Calculated properties

CoAsP (space group P21), (100) surface, 10.4 Å film / PBE / surface formation energy: 1.0 J m⁻²
InGa4As5 (space group R3m), (11-20) surface plane, film thickness 6.1 Å / PET-OMat-S (machine-learned potential) / surface formation energy: 0.5 J m⁻²
hexagonal rhenium diboride, (10-10) surface plane, film thickness 5.0 Å / r²SCAN+D3(BJ)-ATM (remark: doubtful: it includes the strain energy of another functional's geometry) / surface formation energy: 3.4 J m⁻²
wurtzite mercury selenide (space group P6_3mc), (11-20) surface plane, film thickness 8.7 Å / LDA (remark: doubtful: it includes the strain energy of another functional's geometry) / surface formation energy: 0.3 J m⁻²
CdZn2Se3 (space group P6_3mc), (10-10) surface plane, film thickness 7.1 Å / PBE (remark: doubtful: it includes the strain energy of another functional's geometry) / surface formation energy: 0.3 J m⁻²
Mg3ZnO4 (space group R-3m), (11-20) surface plane, film thickness 7.5 Å / LDA (remark: doubtful: it includes the strain energy of another functional's geometry) / surface formation energy: 2.4 J m⁻²
platinum (space group Fm-3m), (111) surface plane, film thickness 20.6 Å / MACE-MPA-0 (machine-learned potential) / surface formation energy: 1.7 J m⁻²; vs experiment: Pt (Fm-3m): mean surface energy = 2.28 J/m² (polycrystal)
HfFeSe (space group F-43m), (110) surface plane, film thickness 10.1 Å / PET-OMAD-S (machine-learned potential) / surface formation energy: 1.3 J m⁻²